oxygen vacancy near the a-Al2O3/a-InGaZn4O7 interface, at a depth of 5.1 Å in amorphous Al2O3 from interface 2, 3-fold coordinated by Al by HISS (remark: one site in one model; one charge is only metastable; the same calculation in HSE06 missed its lab check) -> thermodynamic transition level ε(+1/0) relative to the valence band maximum of amorphous InGaZn4O7 4.13 eV
oxygen vacancy near the a-HfO2/a-InGaZn4O7 interface, d = 0.9 Å from interface 2 into a-InGaZn4O7, first shell 1 Hf / 1 In / 2 Zn by r²SCAN (remark: one site in one model; the glass itself may hold the carrier; a nearby site is lower; a lower state of another sort isn't counted; not converged with the cell's size; a lower structure may be missing; the same calculation in HSE06 missed its lab check) -> thermodynamic transition level ε(+2/+1) relative to the valence band maximum of amorphous InGaZn4O7 0.57 eV